Computed values

Mo2TiWS8 (No. 187); r2SCAN+D3(BJ); formation energy from the elements: -1.13 eV/atom
AlZnAsO (No. 29); r2SCAN; formation energy from the elements: -1.14 eV/atom
Al2GaCuCa (No. 107); PBEsol; formation energy from the elements: -0.40 eV/atom
Ga3AuPt2Mg3 (No. 189); PET-MAD-S 1.6 (machine-learned potential) (remark: doubtful: it relaxed to a cell whose proportions differ from the given one's by over 8%); formation energy from the elements: -0.63 eV/atom
Al4Ga3As7 (No. 119); PBEsol; formation energy from the elements: -0.38 eV/atom
LuMg5Pd3Zn3 (Imm2); WC; formation energy from the elements: -0.45 eV/atom
V2ScLuO8 (No. 119); MS0; formation energy from the elements: -3.12 eV/atom
AgYF4 (No. 123); HSE06; formation energy from the elements: -3.27 eV/atom
In6N2P2SbAs (No. 1); r2SCAN; formation energy from the elements: -0.13 eV/atom
CuGaSn (F-43m); r2SCAN; formation energy from the elements: 0.01 eV/atom
In2CdGeAs4 (No. 121); HSE06; formation energy from the elements: -0.26 eV/atom
Zn4CdSSe4 (No. 119); PET-OMat-S (machine-learned potential); formation energy from the elements: -0.70 eV/atom
ordered AlP0.2As0.8 (No. 160); r2SCAN; formation energy from the elements: -0.65 eV/atom
NbMo5 (Cmmm); RPA@r2SCAN; formation energy from the elements: -0.08 eV/atom
HgCP2 (No. 14); r2SCAN+SOC (remark: doubtful: it includes the strain energy of another functional's geometry); formation energy from the elements: 0.57 eV/atom
Cd4SSe2Te (No. 38); SCAN (remark: doubtful: it includes the strain energy of another functional's geometry); formation energy from the elements: -0.63 eV/atom